Simulation summary

TaW2Mo2 in R-3m was studied in OFR2, where its mean density of states in a window of roughly ±0.2 eV centred on EF equals 0.422 states/eV per atom.

The neutral V_Se defect (site 4 of 6) in Pt3HfS2Se6 in Cm, No. 8 (24-site supercell) was studied in r2SCAN+D3(BJ), where its average displacement of first-nearest-neighbor atoms away from the defect site equals 0.015 angstrom and its maximum host-atom displacement Δr_max equals 0.048 angstrom.